Simulation summary

Within the Bethe-Salpeter equation (on r²SCAN's bands, from G0W0's gap), NH4Na2Tl3Be2InAlF14 (space group P1) (gap: G0W0) is found to have a calculated E_opt (lowest bright exciton, QP gap from G0W0) of 5.80 eV.
PtBe2Al (space group Fm-3m) was studied in r2SCAN meta-GGA, where its cell volume per atom equals 11.2 Å³/atom.
Within G0W0 from r²SCAN, LiTi3Pd2O (space group Fd-3m) (start: r²SCAN) is found to have a G0W0 electron lifetime at 2 eV of 2.3 fs, a G0W0 electron inelastic scattering length at 2 eV of 0.2 nm, a G0W0 hole lifetime at 2 eV of 5.0 fs, a hole IMFP at 2 eV (G0W0) of 0.7 nm and a G0W0 electron inelastic scattering length at 5 eV of 0.3 nm.
HP-Bi2O3 (space group P31c) was studied in HSE06, on the structure from r²SCANh, of the electrons alone, at long wavelengths, where its refractive index n (HSE06) equals 2.439 and its birefringence at the HSE06 level equals 0.038. As measured, Bi2O3 (monoclinic, P21/c) has a refractive index of 2.45 (at 589 nm, only one index listed).